* single Y atom on freestanding pristine monolayer SnS2 in the 1T phase, in its adsorbed configuration: r2SCAN+rVV10 (remark: the spin state depends on the k-mesh) Hirshfeld spin moment of Y 0.03 μB, M_tot 1 μB